crystal  symmetry  functional  result
ZnIn₂GeO₆  R3  r2SCAN shifted to the HSE06 gap  n∞ 1.98; electronic dielectric constant 3.92; RI at 589 nm 2.02; static electronic birefringence 0.044; 589 nm birefringence 0.045; Abbe number 30
IrSbTe  P2₁/c  r2SCAN shifted to the HSE06 gap  n∞ 3.99; electronic dielectric constant 15.9; RI at 589 nm 5.11; static electronic birefringence 0.180; 589 nm birefringence 0.330; photon energy hν at the 1 per micron onset of direct absorption 1.58 eV